Calculated properties

Ca₂Cu₃O₅ (space group Cmmm, #65); r²SCAN+U; modulus of elasticity in shear 51 GPa; Young's modulus E 135 GPa
Ag₂ZrV₅Te₈ (space group P1̄, #2); r²SCAN; modulus of elasticity in shear 25 GPa; Young's modulus E 63 GPa
ordered Mg₀.₂Zn₀.₈Se (space group P3m1, #156); r²SCAN; modulus of elasticity in shear 26 GPa; Young's modulus E 68 GPa
La₂O₂(O₂) (space group C2/m, #12); r²SCAN; modulus of elasticity in shear 53 GPa; Young's modulus E 141 GPa
2H-Ge₀.₅Si₀.₅; r²SCAN; modulus of elasticity in shear 64 GPa; Young's modulus E 152 GPa
antiperovskite Mn₄N (space group Pm3̄m, #221); r²SCAN; modulus of elasticity in shear 91 GPa; Young's modulus E 224 GPa
TaNi₂B₂ (space group I4/mmm, #139); r²SCAN; modulus of elasticity in shear 185 GPa; Young's modulus E 459 GPa
LiSi₃As₃ (space group C2/m, #12); r²SCAN+rVV10; modulus of elasticity in shear 22 GPa; Young's modulus E 54 GPa